DFT results

crystal	case	method	shortest bond from adsorbate O to surface Cu [Å]
oxygen atom bound to the bare copper(110) surface	surface coverage 0.93 /nm²	r2SCAN+rVV10	2.01